formula, system, functional, remark, "reaction energy per added molecule (on going from 2.25 to 4.51 per nm², negative if favourable) [eV]"
pristine m-ZrO2(-111), "ordered monolayer of the amine C12H27N (R-NH2 → RNH2*, R = dodecyl)", r2SCAN+rVV10 on rev-vdW-DF2 geometries, "not checked against measurements; a small difference, which magnifies errors", -1.6